Simulation summary

compound, space group, system, functional, remark, formation energy [eV]
rhombohedral KNa₂LaCl₆, R3, "La_Na⁰ center (site 2 of 2), 30-atom cell, μi = μi(pure element)", LDA, doubtful: it includes the strain energy of another functional's geometry, 1.48
tetragonal ordered Hf₀.₅Zr₀.₅Ir₂Zn, P4/mmm, "Hf_Zr⁰ center, 32-atom cell, μi = μi(pure element)", GGA-PBEsol, -, -0.23
Hf3PtS4Se4, Cm, "neutral S vacancy (site 1 of 4), 24-atom cell, from the pure elements", r2SCAN+D3(BJ), -, 1.97
tetragonal Ni₂AuIn, P4/mmm, "In_Au⁰ center, 32-atom cell, μi = μi(pure element)", rMS-RPBEl, doubtful: it includes the strain energy of another functional's geometry, 0.25
ScNbSi, P4/nmm, "neutral Nb vacancy, 24-atom cell, from the pure elements", BEEF-vdW, doubtful: it includes the strain energy of another functional's geometry, 2.16
monoclinic ZrFe₅Ga₇, Cm, "Zr_Fe⁰ center (next to 4 Fe and 6 Ga), 26-atom cell, μi = μi(pure element)", r²SCAN, -, 0.82
trigonal Ba₃Cu₄P₄, P3̄m1, "Bᵢ⁰ center, 33-atom cell, μi = μi(pure element)", r²SCAN, -, 0.25
rhombohedral SrAg₂Zn, R3̄m, "v_Zn⁰ center, 32-atom cell, μi = μi(pure element)", LDA, doubtful: it includes the strain energy of another functional's geometry, 1.64
orthorhombic PtCu₅Zn₆, Immm, "Cu_Zn⁰ center (next to 7 Cu, 1 Pt and 4 Zn), 36-atom cell, μi = μi(pure element)", r²SCAN, doubtful: it relaxed to a cell whose proportions differ from the given one's by over 8%, 0.27
monoclinic Mo₅Ag, C2/m, "v_Mo⁰ center (site 2 of 3), 36-atom cell, Ag-rich growth conditions", r2SCAN+SOC, doubtful: it includes the strain energy of another functional's geometry, 3.07
monoclinic Hf₃Ta₂C₅, C2/m, "v_C⁰ center (site 2 of 3), 30-atom cell, μi = μi(pure element)", r²SCAN, -, 1.09
MoRuCoAl9, P1, "neutral Al vacancy (site 4 of 5), 36-atom cell, from the pure elements", PET-OMat-S (machine-learned potential), -, 1.10
monoclinic Nb₅SiAs₂, C2/c, "v_Si⁰ center, 32-atom cell, μi = μi(pure element)", r²SCAN, -, 2.93
monoclinic SnSi₂Ge₃, Cc, "Snᵢ⁰ center, 36-atom cell, μi = μi(pure element)", LDA, doubtful: it includes the strain energy of another functional's geometry, 3.25
monoclinic In₄HgSeTe₂, P2/m, "v_In⁰ center (next to 1 Hg, 2 Se and 3 Te), 32-atom cell, μi = μi(pure element)", HSE, doubtful: it includes the strain energy of another functional's geometry, 0.48
Y8PSe4S3, R-3m, "neutral Se interstitial, 32-atom cell, from the pure elements", r²SCAN, -, 2.59